First-principles data

With r2SCAN meta-GGA, we obtain for tetragonal Li<sub>6</sub>Nb<sub>4</sub>Mn<sub>5</sub>H<sub>30</sub> [#82] a shear modulus of 67 GPa and a Young's modulus of 164 GPa. Calculations on trigonal InGeTe<sub>3</sub> [#162] with r2SCAN+rVV10 yield a shear modulus of 15 GPa and a Young's modulus of 39 GPa. Calculations on cubic Ti<sub>4</sub>Cu<sub>11</sub>Zn [#221] with r2SCAN meta-GGA yield a shear modulus of 49.9 GPa and a Young's modulus of 135 GPa. Calculations on Ni3Fe6TeO15 [R3c] with r2SCAN+U yield a shear modulus of 84 GPa and a Young's modulus of 221 GPa. With r2SCAN+U, we obtain for YCu3GaTc3O12 [R-3, No. 148] a shear modulus of 99 GPa and a Young's modulus of 260 GPa. With r2SCAN+U, we obtain for rhombohedral FeRhO<sub>3</sub> [#161] a shear modulus of 83 GPa and a Young's modulus of 223 GPa. With r2SCAN meta-GGA, we obtain for NaCa2Se [P4/nmm] a shear modulus of 15.4 GPa and a Young's modulus of 37.6 GPa. Calculations on orthorhombic Ti<sub>4</sub>CuO<sub>2</sub> [#63] with r2SCAN meta-GGA yield a shear modulus of 96 GPa and a Young's modulus of 247 GPa. With r2SCAN+rVV10, we obtain for rhombohedral BaIn<sub>2</sub>Sn<sub>2</sub>As<sub>2</sub> [#166] a shear modulus of 28 GPa and a Young's modulus of 70 GPa. With r2SCAN meta-GGA, we obtain for cubic Co<sub>6</sub>Pt<sub>2</sub>C [#225] a shear modulus of 111 GPa and a Young's modulus of 287 GPa. Calculations on K2NiF4-type calcium orthogermanate with r2SCAN meta-GGA yield a shear modulus of 96 GPa and a Young's modulus of 239 GPa. With r2SCAN meta-GGA, we obtain for orthorhombic FeGa [#62] a shear modulus of 35 GPa and a Young's modulus of 97 GPa. With r2SCAN+U, we obtain for rhombohedral Co<sub>2</sub>FeOsO<sub>6</sub> [#146] a shear modulus of 65 GPa and a Young's modulus of 175 GPa. Calculations on orthorhombic NaCa<sub>3</sub>Ni<sub>2</sub>Co<sub>2</sub>N<sub>4</sub> [#35] with DFT (PBEsol) yield a shear modulus of 56 GPa and a Young's modulus of 142 GPa. With r2SCAN meta-GGA, we obtain for orthorhombic SrZn<sub>2</sub>O<sub>3</sub> [#71] a shear modulus of 61 GPa and a Young's modulus of 158 GPa. With DFT (PBEsol), we obtain for Zr4VFe6Al [P-3m1] a shear modulus of 73 GPa and a Young's modulus of 191 GPa.